Simulation summary

[DFT-r2SCAN] InGaZnO4 in the amorphous state, Zn atom (bonded to 4 O; to 5 O without the defect; 3.50 Å from the defect) at an O vacancy (charge 0; the missing O was bonded to 1 In, 1 Ga and 2 Zn; nearest metals Ga at 1.5 Å, Zn at 1.7 Å, In at 2.3 Å, Zn at 2.6 Å and Zn at 3.3 Å) (remark: such values missed their lab check; a learned potential made the glass): quadrupole coupling C_Q of ⁶⁷Zn = -29.1 MHz, field-gradient asymmetry η = 0.83
[DFT-r2SCAN] amorphous In-Ga-Zn oxide (In:Ga:Zn = 2:1:3), Zn atom (bonded to 4 O at 1.92 to 2.07 Å) (the 3rd highest in coupling of 3 such), defect-free, quenched sample 2 (remark: such values missed their lab check; a learned potential made the glass): quadrupole coupling C_Q of ⁶⁷Zn = 15.9 MHz, field-gradient asymmetry η = 0.67
[HSE06 on r²SCAN geometries] non-crystalline In–Ga–Zn oxide with [In]:[Ga]:[Zn] = 1:1:2, Zn atom (neighbours O at 1.86, 1.90 and 1.96 Å; nearest metal Zn at 2.72 Å; 2.11 Å from the defect) at an O vacancy (charge +2; the missing O was bonded to 2 In and 2 Zn; nearest metals Zn at 2.1 Å, In at 2.1 Å, In at 2.5 Å, Zn at 2.7 Å and Zn at 3.3 Å) (remark: such values missed their lab check; a learned potential made the glass): quadrupole coupling C_Q of ⁶⁷Zn = 46.7 MHz, field-gradient asymmetry η = 0.68
[r²SCAN with semicore states] amorphous In-Ga-Zn oxide (In:Ga:Zn = 1:4:1), Zn atom (bonded to 4 O at 1.94 to 2.08 Å), defect-free, quenched sample 2 (remark: such values missed their lab check; a learned potential made the glass): quadrupole coupling C_Q of ⁶⁷Zn = 19.4 MHz
[DFT-r2SCAN] amorphous Ga-Zn mixed oxide with a molar Ga-to-Zn ratio of 1:2, Zn atom (bonded to 4 O; 3.53 Å from the defect) at an O vacancy holding one H (charge +1; as H on metal; the missing O was bonded to 4 Zn; nearest metals Zn at 1.8 Å, Zn at 2.0 Å, Zn at 2.5 Å, Zn at 3.0 Å and Ga at 3.0 Å) (remark: such values missed their lab check; a learned potential made the glass): quadrupole coupling C_Q of ⁶⁷Zn = 13.9 MHz, field-gradient asymmetry η = 0.77
[DFT-r2SCAN] amorphous In-Zn mixed oxide with a molar In-to-Zn ratio of 1:3, Zn atom (bonded to 5 O; 2.34 Å from the defect) at interstitial H (charge +1; as a hydroxyl; nearest metals Zn at 2.3 Å, Zn at 2.3 Å, Zn at 2.5 Å, Zn at 2.5 Å and In at 2.6 Å) (remark: such values missed their lab check; a learned potential made the glass; the sign means little, as η is near 1): quadrupole coupling C_Q of ⁶⁷Zn = -18.6 MHz, field-gradient asymmetry η = 0.95
[LAK on r²SCAN geometries] non-crystalline In–Ga–Zn oxide with [In]:[Ga]:[Zn] = 1:1:4, Zn atom (bonded to 3 O; 3.77 Å from the defect) at interstitial H (charge +1; as a hydroxyl; nearest metals Zn at 2.3 Å, Zn at 2.5 Å, Zn at 2.5 Å, In at 2.6 Å and Ga at 2.7 Å) (remark: such values missed their lab check; a learned potential made the glass): quadrupole coupling C_Q of ⁶⁷Zn = 44.5 MHz
[r²SCAN with semicore states] amorphous Ga-Zn mixed oxide with a molar Ga-to-Zn ratio of 1:5, Zn atom (bonded to 4 O at 1.94 to 2.03 Å), pristine structure from quench run 1 (remark: such values missed their lab check; a learned potential made the glass): quadrupole coupling C_Q of ⁶⁷Zn = -22.2 MHz